Calculated properties

crystal, case, method, remark, mean Cl-Si ICOHP for added Cl bonded to 1 Si [eV], "ICOBI bond index of the Cl–Si bonds, averaged over added Cl with Si coordination number 1"
"Si(111), with one H on each top Si atom, after adsorbing 2.6 HCl per nm²", 1.15 nm² cell, r²SCAN+rVV10, "a rebuilt layer, which a real surface needn't reach; from a provisional projection", -7.26, 0.89